With r²SCAN, we obtain for B_i in monoclinic VTi5C4 (#12) a B binding energy (one added atom) of 1.21 eV, a lattice volume expansion due to a single boron interstitial of 5.4 Å^3 and a net cell magnetic moment change ΔM for one added B atom of 0.00 μB.
With HSEsol, we obtain for monoclinic W2HfO8 (#15) an enthalpy of formation of -2.56 eV/atom.
Calculations on the (20-1) surface of Cs2PbBi2 (C2/m) with r2SCAN+rVV10 yield a vacuum work function of 2.41 eV.
With r2SCAN+U, we obtain for LiWMoO3(PO4)2 (Cm) an enthalpy of formation of -2.34 eV/atom.
With r²SCAN, we obtain for Fe3Al (Fm-3m) a largest atomic magnetic moment of 2.64 μB, a saturation magnetization of 1.79 T, a Fermi-level spin polarization magnitude of 71 % and a FM stabilisation energy against the most favourable competing order of 121 meV per magnetic atom. As measured, it has an ordered moment of 2.14 μB (ordered bcc, for Fe, Fe site with eight Fe neighbours) and a saturation magnetisation of 1.4 T.
With HSE, we obtain for BaAs2O6 (C2/c) a calculated smallest direct gap of 5.13 eV, a calculated band-gap energy (incl. SOC) of 5.14 eV, a density of 4.94 g cm⁻³ and an energy above the convex hull of competing phases of 12 meV per atom.
With HSE06, as a correction to r2SCAN+rVV10, we obtain for the spinel CdEr2S4(100) surface (remark: 4f levels left out) a HSE06 depth of the valence band maximum below the vacuum level of 6.31 eV and an E_vac − E_CBM (HSE06, most stable face) of 4.22 eV.
Calculations on monoclinic CdC6O4N10H8 (#15) with HSE yield a calculated electronic band gap of 5.72 eV.
Calculations on La7Rh3 (P63mc) with r²SCAN yield a density of 7.24 g cm⁻³, an energy above the convex hull of competing phases of -15 meV per atom, an E_coh of 4.96 eV/atom and a Fermi-level density of states of 1.04 per eV per atom.
Calculations on the hexagonal Ti2Zr(10-12) surface (#191) with r²SCAN yield a surface energy σ of 1.92 J/m2.
Calculations on Na2AgIn3 (Fmm2) (no spin) with r2SCAN+rVV10 yield a volume of 23.7 A^3/atom.
Calculations on Dy2MnIr3 (P63/mmc) with r2SCAN, from the Fermi surface yield a mean plasma frequency of 1.69 eV.
Calculations on hexagonal TaTiB4 (#191) with r²SCAN yield a density of 8.56 g cm⁻³, an energy above the convex hull of competing phases of 11 meV per atom, an E_coh of 7.16 eV/atom and a Fermi-level density of states of 0.22 per eV per atom.
With HSE, we obtain for orthorhombic SnGeO4 (#65) a calculated electronic band gap of 2.97 eV.
With r²SCAN, we obtain for orthorhombic InNi2Y2 (#65) a volume of 20.3 A^3/atom.
Calculations on neutral V_Fe in tetragonal Co5Fe11 (#123) with r²SCAN yield a vacancy-induced change in total magnetic moment of -1.82 μB.